First-principles data

1. o-hafnium oxide [Pca21, #29], pair made of C substituting for O and an O vacancy, in its lowest form at each charge: DD-r2SCAN (remark: its two charges lie on unlike sites or axes; not checked against measurements) (0/-2) defect level above the top of the valence band 4.96 eV, pressure coefficient of the (0/-2) charge transition level with respect to the valence band edge 5 meV/GPa, linear pressure coefficient of E_CBM − ε(0/-2) 7 meV/GPa
2. 4H-silicon carbide [P63mc, #186], Cr substituting for Si, in its lowest form at each charge: r²SCAN (remark: its two charges lie on unlike sites or axes; one charge would lose its carrier to a band; not checked against measurements) (+1/0) defect level above the top of the valence band -0.02 eV, pressure coefficient of the (+1/0) charge transition level with respect to the valence band edge 10 meV/GPa, linear pressure coefficient of E_CBM − ε(+1/0) -7 meV/GPa; vs lab value: SiC (4H, P63mc): defect level below the conduction band 0.74 eV (for Cr, donor, deeper level)
3. C adatom on a freestanding 1T-phase SnS2 monolayer: HSE (remark: the same atoms are lower as another defect; such values missed their lab check) (+2/+1) defect level above the top of the valence band 0.84 eV, (+2/+1) defect level below the bottom of the conduction band 1.68 eV, vacuum-referenced (+2/+1) charge transition level -6.60 eV, (+1/0) defect level above the top of the valence band 1.47 eV, (+1/0) defect level below the bottom of the conduction band 1.06 eV, vacuum-referenced (+1/0) charge transition level -5.98 eV
4. IGZO [P2/m, #10], Mn substituting for Ga, with its cations ordered, in its lowest form at each charge: HSE (remark: not checked against measurements) (+1/0) defect level above the top of the valence band 1.07 eV, pressure coefficient of the (+1/0) charge transition level with respect to the valence band edge -1 meV/GPa, linear pressure coefficient of E_CBM − ε(+1/0) 24 meV/GPa
5. gallium nitride, C substituting for Ga: HSE06 + a hydrogenic model with r2SCAN's band mass (remark: the host's gap may be too narrow; this method missed its lab check) (+1/0) defect level above the top of the valence band 3.19 eV, (+1/0) defect level below the bottom of the conduction band 0.03 eV; vs lab value: GaN (P63mc): defect level below the conduction band 0.4 eV (for C, donor, tentatively Ga site), defect level below the conduction band 0.4 eV (for C, donor, tentatively C on Ga site)
6. CuAu-type GaInAs2, Ga vacancy, an ordered alloy, in its lowest form at each charge: HSE (remark: the spin is unsure; not checked against measurements) (-1/-2) defect level above the top of the valence band 0.36 eV, pressure coefficient of the (-1/-2) charge transition level with respect to the valence band edge -16 meV/GPa, linear pressure coefficient of E_CBM − ε(-1/-2) 120 meV/GPa
7. β-gallium oxide, Au substituting for Ga, on the 4i site with 6 O neighbours at a mean 2.00 Å: DD-RSH-CAM (remark: spin-orbit coupling matters here, and is left out; less sure for a partly filled d or f shell; the host's gap may be too wide) (-1/-2) defect level above the top of the valence band 4.78 eV, (-1/-2) defect level below the bottom of the conduction band 0.97 eV
8. adjacent V_W–H_ad pair in a free-standing 2H-WSe2 monolayer: rev-vdW-DF2 (remark: such values missed their lab check) (-1/-2) defect level above the top of the valence band 1.78 eV, (-1/-2) defect level below the bottom of the conduction band -0.18 eV, vacuum-referenced (-1/-2) charge transition level -3.54 eV
9. zirconia [P42/nmc, #137], Ru substituting for Zr: DD-RSH-CAM (remark: less sure for a partly filled d or f shell) (+4/+1) defect level above the top of the valence band 1.93 eV, (+4/+1) defect level below the bottom of the conduction band 4.74 eV, (+1/0) defect level above the top of the valence band 2.82 eV, (+1/0) defect level below the bottom of the conduction band 3.85 eV, (0/-1) defect level above the top of the valence band 3.58 eV, (0/-1) defect level below the bottom of the conduction band 3.08 eV
10. alpha-germanium telluride [R3m, #160], Co in an interstitial position: DD-RSH-CAM (remark: a lower state may be missing; spin-orbit coupling matters here, and is left out; less sure for a partly filled d or f shell; this method missed its lab check) (+2/+1) defect level above the top of the valence band 0.37 eV, (+2/+1) defect level below the bottom of the conduction band 0.18 eV
11. h-boron nitride [P63/mmc, #194], W in an interstitial position: r2SCAN+rVV10 with HSE06 band edges (remark: a lower state may be missing; spin-orbit coupling matters here, and is left out; less sure for a partly filled d or f shell; an unsure finite-size correction; the host's gap may be too narrow) (+2/+1) defect level above the top of the valence band 1.22 eV, (+2/+1) defect level below the bottom of the conduction band 4.30 eV
12. β-silicon nitride, As substituting for Si, net spin 1 μB at charge 0 and 0 μB at charge -1, in a metastable form at charge 0: r²SCAN (remark: it has rearranged away from the named sites; one charge is never the lowest (negative U); this method missed its lab check) (0/-1) defect level above the top of the valence band 1.16 eV, (0/-1) defect level below the bottom of the conduction band 3.82 eV
13. Al substitutional at the Hf site of freestanding single-layer 1T-HfS2: HSE (remark: the defect holds the carrier little better than the perfect sheet does; such values missed their lab check) (+2/+1) defect level above the top of the valence band -0.36 eV, (+2/+1) defect level below the bottom of the conduction band 2.55 eV, vacuum-referenced (+2/+1) charge transition level -7.42 eV
14. aluminum nitride, pair made of Ti substituting for Al and H in an interstitial position, in its lowest form at each charge: r²SCAN (remark: the pair may not be bound; not checked against measurements) (+2/0) defect level above the top of the valence band 1.67 eV, pressure coefficient of the (+2/0) charge transition level with respect to the valence band edge -2 meV/GPa, linear pressure coefficient of E_CBM − ε(+2/0) 44 meV/GPa
15. N on S's site beside N on S's site in the same plane in free-standing monolayer 2H-WS2: rev-vdW-DF2 (remark: such values missed their lab check) (-1/-2) defect level above the top of the valence band 1.97 eV, (-1/-2) defect level below the bottom of the conduction band -0.11 eV, vacuum-referenced (-1/-2) charge transition level -3.95 eV
16. Zn-for-Sn substitution in suspended single-layer SnS with puckered (phosphorene-like) structure: dielectric-dependent range-separated hybrid r2SCAN (remark: depends on the cell's size; one charge is never the lowest in HSE06 (negative U); an unsure charge correction; such values missed their lab check) (+2/+1) defect level above the top of the valence band 0.64 eV, (+2/+1) defect level below the bottom of the conduction band 2.45 eV, vacuum-referenced (+2/+1) charge transition level -5.04 eV
17. tungsten trioxide [P21/c, #14], Si in an interstitial position: r2SCAN with HSE06 band edges + a hydrogenic model with r2SCAN's band mass (remark: a lower state may be missing; the host's gap is unsure) (+1/0) defect level above the top of the valence band 3.09 eV, (+1/0) defect level below the bottom of the conduction band 0.01 eV
18. diamond cubic Si [Fd-3m], Cl on Si's site: r2SCAN with HSE06 band edges (+1/0) defect level above the top of the valence band 0.80 eV, (+1/0) defect level below the bottom of the conduction band 0.34 eV
19. rhombohedral perovskite lanthanum aluminate, pair made of a La vacancy and an O vacancy, in its lowest form at each charge: DD-r2SCAN (remark: not checked against measurements) (0/-1) defect level above the top of the valence band 0.98 eV
20. low quartz (silica), P substituting for O, net spin 1 μB at charge +4 and 0 μB at charge +3, in a metastable form at charge +4: r²SCAN (remark: it has rearranged away from the named sites; one charge is never the lowest (negative U); an unsure charge correction; one charge would lose its carrier to a band; this method missed its lab check) (+4/+3) defect level above the top of the valence band -0.23 eV, (+4/+3) defect level below the bottom of the conduction band 6.84 eV
21. extra Mo atom in borosilicate glass with four B to 15 Si, mean over cells' lowest sites: PBEsol on r2SCAN geometries (remark: not checked against measurements; the glass is a bond-switching model) (+2/+1) defect level above the top of the valence band 1.91 eV, (+1/0) defect level above the top of the valence band 3.11 eV
22. C_Cl in free-standing monolayer BiOCl: dielectric-dependent range-separated hybrid r2SCAN (remark: the same atoms are lower as another defect; one charge is never the lowest in HSE06 (negative U); such values missed their lab check) (0/-1) defect level above the top of the valence band 2.92 eV, (0/-1) defect level below the bottom of the conduction band 2.02 eV, vacuum-referenced (0/-1) charge transition level -5.89 eV
23. zinc telluride, Ni in an interstitial position: r2SCAN+rVV10 with HSE06 band edges (remark: a lower state may be missing; spin-orbit coupling matters here, and is left out; less sure for a partly filled d or f shell) (+1/0) defect level above the top of the valence band 0.71 eV, (+1/0) defect level below the bottom of the conduction band 1.61 eV
24. HZO [P21, #4], La substituting for Zr, an ordered alloy: DD-RSH-CAM (remark: less sure for a partly filled d or f shell; this method missed its lab check) (0/-1) defect level above the top of the valence band 1.45 eV, (0/-1) defect level below the bottom of the conduction band 5.29 eV
25. tetragonal perovskite lead titanate, Cr substituting for Pb: r2SCAN with HSE06 band edges (remark: less sure for a partly filled d or f shell; the host's gap is unsure; this method missed its lab check) (+3/+1) defect level above the top of the valence band 0.99 eV, (+3/+1) defect level below the bottom of the conduction band 2.07 eV, (+1/0) defect level above the top of the valence band 1.55 eV, (+1/0) defect level below the bottom of the conduction band 1.50 eV
26. c-indium oxide, Os substituting for In, in its lowest form at each charge: r²SCAN (remark: not checked against measurements) (+2/+1) defect level above the top of the valence band 1.57 eV, pressure coefficient of the (+2/+1) charge transition level with respect to the valence band edge -11 meV/GPa, linear pressure coefficient of E_CBM − ε(+2/+1) 45 meV/GPa
27. rutile (titanium dioxide), C substituting for Ti: HSE (remark: the host's gap is unsure) (+4/0) defect level above the top of the valence band 0.90 eV, (+4/0) defect level below the bottom of the conduction band 2.51 eV
28. 2H-molybdenum disulfide, Pb substituting for Mo: DD-RSH-CAM (remark: spin-orbit coupling matters here, and is left out) (0/-1) defect level above the top of the valence band 0.39 eV, (0/-1) defect level below the bottom of the conduction band 1.08 eV, (-1/-2) defect level above the top of the valence band 0.96 eV, (-1/-2) defect level below the bottom of the conduction band 0.50 eV
29. Cl substitutional at the S site of freestanding single-layer 1T-PtS2: r2SCAN+rVV10 + SOC (remark: such values missed their lab check) (+1/0) defect level above the top of the valence band 0.96 eV, (+1/0) defect level below the bottom of the conduction band 1.06 eV, vacuum-referenced (+1/0) charge transition level -5.64 eV, (0/-1) defect level above the top of the valence band 2.01 eV, (0/-1) defect level below the bottom of the conduction band 0.01 eV, vacuum-referenced (0/-1) charge transition level -4.59 eV
30. chlorine atom replacing selenium in a free-standing 2H-MoSe2 monolayer: HSE (remark: such values missed their lab check) (+1/0) defect level above the top of the valence band 1.20 eV, (+1/0) defect level below the bottom of the conduction band 0.78 eV, vacuum-referenced (+1/0) charge transition level -4.52 eV
31. Al7ScN8 [Cm, #8], P in an interstitial position, an ordered alloy: HSE (remark: a lower state may be missing; the host's gap may be too narrow; this method missed its lab check) (0/-1) defect level above the top of the valence band 3.55 eV, (0/-1) defect level below the bottom of the conduction band 1.83 eV